Calculated properties

monoclinic GeSeTe [No. 12], two-dimensional crystal, 1 layer by rVV10 => density of states within about 0.2 eV of the Fermi level 0.362 states/eV per atom
NbRh5In4 [P4/mmm], (110) surface, 8.6 Å film by HSE06 => density of states within about 0.2 eV of the Fermi level 0.440 states/eV per atom
triclinic Ti5Mo [No. 2] by LDA => density of states within about 0.2 eV of the Fermi level 1.275 states/eV per atom
Y2NO [R-3m] by HISS => density of states within about 0.2 eV of the Fermi level 0.214 states/eV per atom, mean Fermi velocity 8.942 10⁵ m/s
hexagonal MgZnGa [No. 187] by MS-PBEl => density of states within about 0.2 eV of the Fermi level 0.317 states/eV per atom, mean Fermi velocity 11.68 10⁵ m/s
triclinic La6CN2 [No. 2], (0 0 1) surface plane, 8.3 Å film by PBEsol (remark: doubtful) => density of states within about 0.2 eV of the Fermi level 1.139 states/eV per atom
Zr2CoGa [P21/m], (010) surface, 5.6 Å film by LDA => density of states within about 0.2 eV of the Fermi level 1.085 states/eV per atom
rhombohedral BaCa2Zn2Ga2 [No. 166], (11-20) surface plane, 11.4 Å film by r²SCAN+SOC => density of states within about 0.2 eV of the Fermi level 0.503 states/eV per atom
rhombohedral Y4Ag2InGa [No. 166], (11-20) surface plane, 7.7 Å film by HSE06 => density of states within about 0.2 eV of the Fermi level 0.552 states/eV per atom
cubic TiPdNiGa [No. 216] by MVS => density of states within about 0.2 eV of the Fermi level 0.792 states/eV per atom, mean Fermi velocity 2.841 10⁵ m/s
CaPd2Au4 [I4/mmm], (101) surface, 8.4 Å film by PBEsol (remark: doubtful) => density of states within about 0.2 eV of the Fermi level 0.380 states/eV per atom
cubic CaTl3 [No. 221], (3 1 1) surface plane, 5.7 Å film by r²SCAN (remark: doubtful) => density of states within about 0.2 eV of the Fermi level 0.454 states/eV per atom
tetragonal MgPd8 [No. 139], (1 1 0) surface plane, 11.7 Å film by r²SCAN+SOC => density of states within about 0.2 eV of the Fermi level 1.200 states/eV per atom
Pd6CuAs [I4/mmm], (100) surface, 10.1 Å film by HSE06 => density of states within about 0.2 eV of the Fermi level 0.476 states/eV per atom
RuRh2Pt [I-4m2], (100) surface, 7.6 Å film by PBEsol => density of states within about 0.2 eV of the Fermi level 1.709 states/eV per atom
Au3Sn2Sb, (110) film, about 13 Å thick (on the ordered crystal's own axes), with Si for the outermost Sn by HISS (remark: doubtful) => density of states within about 0.2 eV of the Fermi level 0.331 states/eV per atom